## lanthanum stannate pyrochlore, Cd at the Sn position (Cd_Sn), 1/8 substitution
PET-OMat-S+D3(BJ) (machine-learned potential) results
substitution energy: 5.2 eV

## Ca3NSb (P6_3/mmc), Si at the Sb position (Si_Sb), 1/6 substitution
HSE06 results
remark: doubtful: it includes the strain energy of another functional's geometry
substitution energy: 3.1 eV

## Sn3O4 (P21/c), Ir substituting for Sn (6-fold site), 1 in 12
rVV10 results
substitution energy: 3.1 eV

## P4PdSr3 (Immm), Na at the Sr position (Na_Sr) (8-fold site), 1/12 substitution
SevenNet-0 (machine-learned potential) results
substitution energy: 1.8 eV